Nb3AsTe3 (P63/m), (10-10) surface by DFT (r2SCAN) => E_surf 0.7 J m-2
(0 0 1)-oriented gamma AlTi surface by DFT (r2SCAN) => E_surf 2.3 J m-2
(1 1 -2)-oriented InCl3 surface (C2/m, monoclinic) by DFT (r2SCAN) => E_surf 0.1 J m-2
(1 1 1)-oriented PtOsNb6 surface (Pm-3, cubic) by DFT (r2SCAN) => E_surf 2.9 J m-2
(1 0 0)-oriented Al24Ga7CoN32 surface (Cm, monoclinic) by DFT (r2SCAN) => E_surf 2.3 J m-2
(0 1 3)-oriented alpha-MoCs2O4 surface (Pnma, orthorhombic) by DFT (r2SCAN) => E_surf 0.2 J m-2
(3 3 1)-oriented Ga8Ir4Sc3 surface (Fm-3m, cubic) by DFT (r2SCAN) => E_surf 1.4 J m-2
Ta2W (I4/mmm), (102) surface by DFT (r2SCAN) => E_surf 3.1 J m-2
(10-14)-oriented BaHfB2O6 surface (R-3, rhombohedral) by DFT (r2SCAN) => E_surf 0.8 J m-2
(1 1 1)-oriented NdPr2Si2 surface (P4/mbm, tetragonal) by DFT (r2SCAN) => E_surf 1.1 J m-2
(1 1 0)-oriented Ga2Ba4NaB8O18Br3 surface (P42nm, tetragonal) by DFT (r2SCAN) => E_surf 0.8 J m-2
(0 1 0)-oriented Sn8TiCd8Cu15Te16S16 surface (P1, triclinic) by r2SCAN+rVV10 (remark: perhaps lowered by a distortion) => E_surf 0.5 J m-2
(1 0 -2)-oriented Cr4Al3GaMg4S16 surface (P2/m, monoclinic) by DFT (r2SCAN) => E_surf 1.0 J m-2
(6 0 -1)-oriented β-VAgO3 surface (Cm, monoclinic) by DFT (r2SCAN) => E_surf 0.5 J m-2
(10-11)-oriented RhFeSr3O6 surface (R-3c, rhombohedral) by DFT (r2SCAN) (remark: may be polar) => E_surf 1.3 J m-2
(0 4 1)-oriented ZrS5 surface (Cmcm, orthorhombic) by r2SCAN+D4 (remark: perhaps lowered by a distortion) => E_surf 0.2 J m-2